DFT results

## β-Si3N4(10-10) with 4.5 NH2 and 4.5 NH per nm², band of the symmetric N-H stretch of hydrogen-bonded NH2 bonded to Si (one mode per cell) at the reacting site after the step N-H* + SiMe3(NMe2) → N-SiMe3* + HNMe2, 1.3 nm² cell
PBEsol results
remark: the product may have lower forms
mean internuclear distance r of the bonds taking part in the stretch: 1.032 angstrom

## S-adsorbed Si(100) (θ = 10.2 S/nm², clean starting surface: p(2×2), buckled dimers), 1.18 nm² supercell
r2SCAN+rVV10 results
remark: a rebuilt layer, which a real surface needn't reach; from a provisional projection
mean ICOHP per S–Si bond, added S with 2 Si neighbours: -6.48 eV
mean S-Si bond order (ICOBI) for added S bonded to 2 Si: 0.92

## clean (-111)-oriented monoclinic ZrO2 surface, C atom (bonded to 2 C and F, and to Zr of the surface) of intact adsorbed hexafluorobutadiene, adsorbed at an areal density of 0.75/nm²
HSE06 ΔSCF on r2SCAN+rVV10 geometries results
remark: not checked against measurements; at best metastable, as a reacted form is lower
core-level shift of C 1s relative to C bonded to 2 C and F in gaseous C4F6: -3.08 eV

## VAl3 [I4/mmm], D022 structure, in shear on (010) along [100], other stresses relaxed
r²SCAN results
Cauchy shear stress τ under 1.4% shear deformation: 2.09 GPa
Cauchy shear stress τ under 3.5% shear deformation: 5.19 GPa
Cauchy shear stress τ under 7% shear deformation: 10.1 GPa
Cauchy shear stress τ under 10.5% shear deformation: 14.7 GPa
Cauchy shear stress τ under 14% shear deformation: 18.6 GPa
Cauchy shear stress τ under 17.5% shear deformation: 21.9 GPa